Simulation summary

When SiH4 adsorbed on Si(100)-(2×1), with one F on each dimer atom (coverage 0.85 per nm², intact) is calculated with r²SCAN+rVV10, the shortest nonbonded Si···F distance between adsorbate Si and surface F is 3.05 Å and the largest change in Si–H bond distance upon adsorption is 0.014 Å.